Calculations on Hg substituting for In in SrInSn [P63/mmc] (25% Hg) with LDA yield a calculated ε(lowest unoccupied) − ε(highest occupied) of 0.000 eV.
With AM05, we obtain for In₃P₂As [P3̄m1, trigonal] an average DOS within approximately ±0.4 eV of the Fermi level of 0.441 states/eV per atom.
With r2SCAN, we obtain for HfSi2C3 [Cmc21] an a-axis length of 9.910 angstrom, a lattice parameter b of 5.706 angstrom, a c of 5.004 angstrom, a mass density of 6.355 g/cm3, a mean nearest-neighbour (NN) spacing of 1.928 angstrom and a separation of the closest pair of atoms of 1.866 angstrom.
With r2SCAN, we obtain for neutral interstitial H in PtPd₃Ge₄ [Pm, monoclinic] (supercell size: 32 atoms, reference: pure elements) (remark: doubtful: it includes the strain energy of another functional's geometry) an E_f of 1.04 eV.